Q: What does PBEsol give for the (100) facet of NRuW (#129) (4.2 Å slab)?
A: The DOS near E_F (about ±0.2 eV) is 0.646 states/eV per atom.